First-principles data

When interstitial O adjacent to a substitutional P impurity at the Si site in beta-Si₃N₄ (charge 0, spin 1/2, about Cs symmetry, nucleus: Si with 4 N at 1.72 to 1.73 Å, 1.72 Å from the atom with the most spin, mean of 2 alike) is calculated with r2SCAN on HSE06 geometries (remark: the isotropic part lacks core polarization), the A_iso(²⁹Si) is 32.5 MHz and the anisotropic ²⁹Si hyperfine constant b (A∥ = a + 2b) is 0.62 MHz.
We ran HSE on a Se-vacancy complex in c-Si (charge -1, spin 1/2, about Cs symmetry, nucleus: Si with 4 Si at 2.36 to 2.38 Å, 6.22 Å from the atom with the most spin, mean of 2 alike) (remark: sensitive to the k-mesh; rough, as it's sensitive to the k-mesh; the isotropic part lacks core polarization) and found that its A_iso(²⁹Si) is -13.7 MHz and its anisotropic ²⁹Si hyperfine constant b (A∥ = a + 2b) is -1.88 MHz.
We ran HSE on a Si-site vacancy adjacent to a substitutional N impurity at the C site in 4H-SiC (4H polytype, charge 0, spin 3/2, on the hexagonal site of C and the quasi-cubic site of Si, about Cs symmetry, nucleus: Si with 4 C at 1.84 to 1.89 Å, 1.84 Å from the atom with the most spin, mean of 3 alike) (remark: a state with opposed spins is lower; not HSE06's ground state; the isotropic part lacks core polarization) and found that its A_iso(²⁹Si) is 10.9 MHz and its anisotropic ²⁹Si hyperfine constant b (A∥ = a + 2b) is 0.14 MHz.